DFT results

When amine-functionalized monoclinic HfO<sub>2</sub>(001) with 3.8 NH<sub>2</sub>/nm² and 3.8 OH/nm², both in bridging sites, after HCl adsorption at 1.9 molecules/nm² (lateral cell area of 1.05 nm²) is calculated with RPBE//r2SCAN+rVV10 (remark: a rebuilt layer, which a real surface needn't reach; the starting surface has a lower form), the E<sub>vac</sub>(modified) − E<sub>vac</sub>(unmodified), each relative to the potential deep in the slab is -0.57 eV.
When MoCl5 adsorbed on a full inhibitor layer of N,N-dimethylaniline (bound by PhNMe2 → C8H10N* + ½ H2; 2.0 per nm²) on clean (110) facet of W (lateral cell area: 1.48 nm²) is calculated with r2SCAN+rVV10 (remark: not checked against measurements; the adsorbed precursor is ionized, so this holds only at about one per cell), the E<sub>ads</sub> of the molecule (negative = bound) is -2.79 eV.
We ran PBEsol on the fcc Cu(111) / R-3m CaSi2(11-20) junction (listed from the bottom up, matched at 12:1 surface cells, strained by up to 1.4%, each crystal's close-packed rows turned from the last one's by 1°) (remark: the same calculation in r2SCAN missed its lab check; an idealized interface) and found that its interfacial work of adhesion, CaSi<sub>2</sub> overlayer on Cu is 2.00 J m-2.
We ran PBE0-D3(BJ) on the gas-phase reaction GeEtCl3 → GeCl3 + Et and found that its bond dissociation enthalpy (BDE) at 298 K is 306.0 kJ/mol and its reaction entropy at a temperature of 298 K and a pressure of 1 bar is 189 J/(mol K).
When S interstitial migration in orthorhombic NiSi (Pnma) (in its equilibrium configuration S kicks out a host Ni atom and occupies its site) is calculated with r2SCAN+rVV10 on rescaled r2SCAN geometries (remark: not checked against measurements; the small cell strains the saddle, raising its energy; the barrier within one plane is at rougher settings; an unconverged hop may be higher; a lower path may have been missed), the migration energy E<sub>m</sub> within the (100) plane excluding ZPE is 1.51 eV and the ZPE-corrected (100) in-plane migration barrier (ZPE from r2SCAN) is 1.51 eV.
When a Ga atom (neighbours O at 1.87, 1.87 and 1.90 Å; H at 1.58 Å; nearest metal Ga at 2.81 Å; 1.58 Å from the defect) at an O vacancy holding one H (charge -1; as H on metal; the missing O was bonded to 1 Ga and 2 Zn; nearest metals Ga at 1.8 Å, Zn at 2.3 Å, Zn at 2.7 Å, In at 3.1 Å and Ga at 3.8 Å) in low-density a-InGaZnO<sub>4</sub> (ρ = 4.75 g/cm³) is calculated with r2SCAN (remark: not checked against measurements; a learned potential made the glass; metals trap two of the electrons, and in HSE06 such forms are almost never as stable as charge +1; without the cell's charged background, about 0.2 eV higher per unit of positive charge; with the core hole its sign may differ), the initial-state Ga 1s core-level binding energy shift relative to the Ga average in the defect-free film is 0.73 eV and the ΔE<sub>B</sub>(Ga 1s, initial state) with respect to the same site in the defect-free cell is 0.34 eV.
We ran r2SCAN + T-matrix and Boltzmann transport on a Bi<sub>Ga</sub> center in ZB GaAs (charge state 0, 1×10²⁰ defects per cm³) (remark: this method missed its lab check) and found that its lattice thermal conductivity at 300 K with a boundary scattering length of 20 nm is 5.38 W/(m·K), its lattice thermal conductivity at 300 K with a boundary scattering length of 100 nm is 9.54 W/(m·K) and its lattice thermal conductivity at 300 K with a boundary scattering length of 1000 nm is 13.8 W/(m·K).
When the H<sub>2</sub>* + F* → HF* + H* step on the Si-terminated (112) facet of tetragonal MoSi<sub>2</sub> is calculated with harmonic transition-state theory on rev-vdW-DF2 (remark: this method missed its lab check on barriers), the log10 of the forward rate constant in s⁻¹ at 200 °C, per site at unit coverages is -8.0, the log10 of the forward rate constant in s⁻¹ at 300 °C, per site at unit coverages is -5.0, the log10 of the forward rate constant in s⁻¹ at 400 °C, per site at unit coverages is -2.9 and the log10 of the reverse reaction rate per site in s⁻¹ at unit coverages and 300 °C is 6.0.
When a C dangling bond (backed by three C, a C on a Si site of the top layer) with P in place of the C near the interface of SiO2 on the polar faces of 4H-SiC (model 4) (at a depth of 1.1 Å in 4H-SiC, measured from interface 1 between its Si face (0001) and SiO<sub>2</sub>) is calculated with TASK (remark: one site in one model; the same calculation in HSE06 missed its lab check), the +1/0 CTL referenced to the 4H-SiC VBM is 0.37 eV.
We ran r2SCAN+rVV10 on the etch step *AuBr + *Br → AuBr2(g) (the Au is an adatom, and takes Br from the terrace) on Au(111) bearing 0.9 terrace Br per nm² (lateral cell area of 1.16 nm²) (remark: the open-shell product is less sure) and found that its ΔZPE of reaction with the products at infinite separation is -0.02 eV.
We ran PBE0-D3(BJ) on the gas-phase reaction SbH2(NiPr2) → SbH2(NHiPr) + propene (remark: not checked against measurements) and found that its ΔH(298 K) of reaction is 70.4 kJ/mol and its reaction entropy at a temperature of 298 K and a pressure of 1 bar is 189 J/(mol K).
We ran r2SCAN on Cr interstitial at the perfect 60° dislocation in cubic Si (Fd-3m) (Burgers vector 1/2⟨110⟩, line along ⟨110⟩, glide plane (111), core structure: glide set, with a 5/7 ring and its core atoms paired along the line, one defect per 15.4 Å of line) and found that its Cr nearest-neighbour distance at the dislocation core (q = +1) is 2.66 Å, its Löwdin Q(Cr), core site, charge state +1 is 0.79 e, its m<sub>Hirshfeld</sub>(Cr) at the dislocation core, q = +1 is 4.02 Bohr magnetons, its core-centre distance of the minimum-energy site, charge +1 is 1.1 Å and its excess Voronoi cell volume in the defect-free core at its preferred segregation site (charge state +1) is 2.4 %.
When the self-trapped-hole peroxide state (q = +2) in a-In-Ga-Zn-O with In:Ga:Zn = 3:2:1 (on atoms within a few angstroms of one oxygen site at the valence band top, originally bonded to zinc at 1.90 Å and indium at 2.08 and 2.10 Å) is calculated with HSE06 (relaxed in HSE06) (remark: a learned potential made the glass; not checked against measurements, and a related check on crystals missed; one site in one model), the effective electron–electron correlation energy U is -0.54 eV.
We ran ωB97M-V/SMD//B3LYP-D4 with no outer waters on [Fe(H<sub>2</sub>NSO<sub>3</sub>)(H<sub>2</sub>O)<sub>5</sub>]²⁺ dissolved in water (octahedral, sextet, ligand bound by 1 sulfuryl O; ligand, in any protonation state: sulfamate) and found that its Wiberg bond order from Fe to the ligand's sulfuryl O is 0.35, its minimum Fe–water Wiberg bond order is 0.24 and its WBI_max(Fe–OH₂) is 0.26.
When the reaction SiF(CH3)3* → Si(CH3)3* + F* on Mo(110) is calculated with rev-vdW-DF2 (remark: not checked against measurements), the Δ<sub>r</sub>E for separately adsorbed species is -0.56 eV.
We ran scalar-relativistic r2SCAN on an isolated pair of neutral Cr and W atoms (lowest electronic state found, the interaction energy over the bare nuclei's repulsion) (remark: not checked against measurements) and found that its interatomic screening function at 0.3 Å separation is 0.115, its interatomic screening function at 0.35 Å separation is 0.0895, its interatomic screening function at 0.4 Å separation is 0.0695, its interatomic screening function at 0.45 Å separation is 0.0544, its interatomic screening function at 0.5 Å separation is 0.0432 and its interatomic screening function at 0.6 Å separation is 0.0280.